Simulation summary

zinc-blende ZnS [#216], Se on the S site (Se_{S}), 1 out of 16 by hybrid DFT (HSE06) -> theoretical largest energy gap near the Fermi level 3.300 eV, theoretical energy of the lowest unoccupied state relative to the highest occupied state 3.300 eV [experiment: undoped ZnS (sphalerite, F-43m): band gap 3.6 eV]
Al₃PAs₂ [#44], neutral vacancy on the As sublattice (V_{As}), simulation box of 30 atoms by DFT (PBEsol) (remark: doubtful) -> net spin magnetization integrated over the cell 0.998 μ_B